DFT results

1. AlInCdO$_4$ (R3m), Pb-for-Al substitution, 1/4 substitution: AM05 (remark: doubtful) total spin magnetic moment of the cell 0.009 μ_B, largest on-site spin moment 0.002 μ_B
2. GaAlO3 (R32): GGA-PBEsol cell volume per atom 9.1 Å^3/atom
3. ordered In$_{0.5}$Al$_{0.5}$N(11$\bar{2}$0) surface (P3m1), d$_{slab}$ = 9.8 Å: DFT-LDA specific surface energy 1.64 J m⁻²
4. SnSi3 (Fmm2), (100) surface, 8.1 Å film, hydrogen-capped: PW91 ionization potential 4.80 eV
5. HgAlInTe4 (C2): PBE+D3(BJ) (remark: doubtful: it includes the strain energy of another functional's geometry) ΔE$_{mix}$ vs. I$\bar{4}$ HgAl$_2$Te$_4$ and I$\bar{4}$ HgIn$_2$Te$_4$ -4.804 meV atom⁻¹
6. ordered SnSe$_{0.5}$S$_{1.5}$, neutral S vacancy in a sheet, 36 atoms per supercell: GGA-PBEsol (remark: doubtful) ionization potential 5.75 eV
7. face-centered cubic zirconium(111) surface, d$_{slab}$ = 5.1 Å: GGA-PBEsol average nearest-neighbor distance 2.955 Å, film thickness (nucleus to nucleus) 2.326 Å, shortest interatomic distance 2.955 Å
8. stishovite (silica) (P4$_2$/mnm), B-for-Si substitution, 1/8 substitution: GGA-PBEsol a-axis lattice constant 4.237 Å, c-axis length 2.659 Å, avg. dopant–NN distance (6 neighbors) 1.919 Å, volumetric strain based on volume per atom 1.139 %
9. Li$_5$PCl$_2$ (P2/m): r2SCAN+D4 calculated largest energy gap near the Fermi level 2.048 eV, calculated energy gap between occupied and unoccupied states 2.048 eV
10. bismuth oxytelluride (I4/mmm): PET-MAD-S 1.6 (machine-learned potential) cell volume per atom 20.3 Å^3/atom
11. Hg5Se4Te (I-4m2), (100) surface, 8.8 Å film: GGA-PBEsol EA 4.68 eV
12. GeBi2Se4 (R3m): HSE calculated E$_g$ 0.46 eV
13. Al$_5$GaAs$_5$P (Pmm2): GGA-PBE formation energy -0.48 eV/atom
14. Ti$_2$CN(11$\bar{2}$0) surface (R$\bar{3}$m), d$_{slab}$ = 6.0 Å: r²SCAN average nearest-neighbor distance 1.995 Å, film thickness (nucleus to nucleus) 4.566 Å, shortest interatomic distance 1.967 Å
15. ordered Ge$_{0.5}$Si$_{0.5}$O$_2$ (Pmn2$_1$): GGA-PBEsol cell volume per atom 8.6 Å^3/atom
16. ordered Si$_{0.5}$Ge$_{0.5}$ (P1), neutral Ge antisite on the Si site (site 1 of 5), 30-atom simulation cell, Si-rich chemical potentials: r²SCAN (remark: doubtful: it includes the strain energy of another functional's geometry) E$_{form}$ -0.02 eV